DFT results

| compound | symmetry | functional | ΔHf [eV per atom] |
|---|---|---|---|
| CoSn4 | No. 68 | HSE06 hybrid DFT | 0.10 |
| MgYIr2In2 | No. 164 | DFT (PBEsol) | -0.38 |